First-principles data

Formula	Symmetry	System	Method	Remark	Result
titanium ruthenium aluminum carbide (Ti5RuAlC3)	R3m	N_C (site 3 of 3), 1 in 12	HSE06	-	energy of substitution -1.93 eV
tantalum tungsten molybdenum nitride (Ta2W5MoN8)	P1	Cl_N (site 8 of 8), 1 in 16	HSEsol	doubtful: the cells may differ in a second way, such as a distortion that only some of them made, so their differences needn't come from the stated change	density of states within about 0.4 eV of the Fermi energy 0.261 states/eV per atom
scandium bismuth aluminum oxide (ScBi2AlO6)	P2_1/c	Pb_Bi, 1 in 8	HSE06	doubtful: it includes the strain energy of another functional's geometry	energy of substitution 1.16 eV
ZrTiAg intermetallic	I4mm	(100) facet, 9.3 Å film	LDA	-	density of states within about 0.2 eV of the Fermi energy 1.273 states/eV per atom
lanthanum yttrium nitride (LaYN2)	P4/mmm	-	PBEsol	-	energy relative to the composition-weighted average of LaN and YN in their Fm-3m forms 85.41 meV per atom
La4Sb3O4	C2	neutral V_La (site 2 of 3), 33-atom cell, from the pure elements	HSE06	doubtful: it includes the strain energy of another functional's geometry	E_f 6.69 eV
Cu2ZnSnO4	C2/m	Al substituting for Zn, 1 in 4	HSE06	-	energy of substitution -2.27 eV
CaFePN	P4/nmm	-	r²SCAN+rVV10	-	calculated E_gap 0.00 eV
indium bismuthide	P4/nmm	-	SOGGA	-	density of states within about 0.4 eV of the Fermi energy 0.356 states/eV per atom
Ge9C (100) surface	Imm2	3.8 Å film	r2SCAN	-	IP 5.13 eV
iron germanide (Fe13Ge3)	Pm-3m	Pd_Ge, 1 in 6	PBEsol	-	energy of substitution 1.36 eV
ytterbium cerium selenide (YbCeSe3)	Cmcm	(110) facet, 7.6 Å film	PBEsol	doubtful: the gap is so narrow that the bands may be crossed or inverted	calculated smallest direct gap 0.069 eV